DFT results

Within r²SCAN + spin-orbit coupling, electrons in Ba2BiTaO6 [R-3] is found to have a maximum PF/τ at 300 K of 11 ×10¹⁰ W/(m K² s), a maximum PF/τ at 600 K of 33 ×10¹⁰ W/(m K² s) and a maximum PF/τ at 900 K of 53 ×10¹⁰ W/(m K² s).